Computed values

Within DD-PBE0 on HSE06 geometries, a F_{O}-Nb_{Zr} pair in baddeleyite (zirconium oxide) (charge +1, spin 1/2, on the O site with 3 Zr at a mean 2.09 Å, about C1 symmetry, nucleus: Zr with 7 O at 2.05 to 2.31 Å, 3.5 Å from the atom with the most spin) (remark: hardly checked against measurements for such a metal; the isotropic part lacks core polarization) is found to have an axial hyperfine parameter b of ⁹¹Zr (defined by A∥ = a + 2b) of -0.39 MHz.